## Ga2O3 with an amorphous structure, O atom (bonded to 3 Ga; 3.95 Å from the defect) at interstitial H (charge +1; as a hydroxyl; nearest metals Ga at 2.5 Å, Ga at 2.6 Å, Ga at 2.6 Å, Ga at 3.2 Å and Ga at 3.3 Å)
HSE06 on r2SCAN geometries results
remark: such values missed their lab check; a learned potential made the glass
¹⁷O quadrupole coupling constant (C_Q): 5.11 MHz

## a-InGaZnO (In:Ga:Zn = 3:1:2), O atom (bonded to 1 In, 1 Ga and 1 Zn; 3.69 Å from the defect) at an O vacancy (charge +2; the missing O was bonded to 1 In, 2 Ga and 1 Zn; nearest metals Zn at 2.0 Å, In at 2.1 Å, Ga at 2.2 Å, Ga at 2.3 Å and In at 3.7 Å)
LAK on r2SCAN geometries results
remark: such values missed their lab check; a learned potential made the glass; includes a lasting rearrangement of the glass
¹⁷O quadrupole coupling constant (C_Q): 4.00 MHz